Computed values

formula	symmetry	functional	spin magnetic moment of W [Bohr magnetons]
monoclinic O29W10	P2/m	SCAN	0.00
Td-Te2W	-	r²SCAN	0.00
monoclinic O2W	P2_1/c	r²SCAN+U	0.70
monoclinic O49W18	P2/m	revPBE	0.00
monoclinic Cl4W	C2/m	rVV10	0.00